First-principles data

Compound  Symmetry  System  Theory  Result
Au4GaSn  #146  -  PET-OMat-S (machine-learned potential)  energy of formation -0.1 eV per atom
MoSeTe  -  isolated sheet, in the HfSeTe lattice  HSE06 hybrid DFT  theoretical band gap 0.0 eV